First-principles data

Calculations on HfMo2Si6 (C222) with r2SCAN yield a density of states within about 0.2 eV of the Fermi level of 0.226 states/eV per atom.

Calculations on an isolated sheet of TaMoS2Se2 (#8) (2 layers) with MS2 yield a density of states within about 0.2 eV of the Fermi level of 0.499 states/eV per atom.

With WC, we obtain for a (11-20) surface slab of CaMg (about 7 Å thick ({110} on the underlying cubic axes)) a density of states within about 0.2 eV of the Fermi level of 0.987 states/eV per atom.

Calculations on PrHg2 (P6/mmm) with r2SCAN (remark: not the ground state) yield a density of states within about 0.2 eV of the Fermi level of 1.335 states/eV per atom, a mean Fermi velocity of 2.266 10⁵ m/s, a spin polarisation near the Fermi level of 73.30 % and a largest spin moment on one atom of 2.304 μB.